formula, symmetry, case, method, remark, energy per atom referenced to the Pm-3m structure [meV atom⁻¹]
perovskite KTaO3, -, initial symmetry P4mm, PET-OMAD-S (machine-learned potential), -, 0.00
LuF3, "Pm-3m, no. 221", initial symmetry R-3c, r2SCAN+D3(BJ)-ATM, -, 0.00
Ni3Sn, I4/mmm, -, HSE06 hybrid DFT, doubtful: it includes the strain energy of another functional's geometry, 5.76
PdAg3, "I4/mmm, no. 139", -, RPA@r2SCAN, -, 20.81
Ti3In, "Pmmn, no. 59", -, HSE06 hybrid DFT, doubtful: it includes the strain energy of another functional's geometry, -40.30
Pt3In, P63/mmc, -, HISS, doubtful: it includes the strain energy of another functional's geometry, 66.61
PtPd3, "P-6m2, no. 187", -, PET-OMAD-S (machine-learned potential), -, 26.00
Mg3ZnO4, "P4/mmm, no. 123", -, HSE06 hybrid DFT, doubtful: it includes the strain energy of another functional's geometry, 1.38
Pd3Au, "I4/mmm, no. 139", -, optB88-vdW, -, 1.81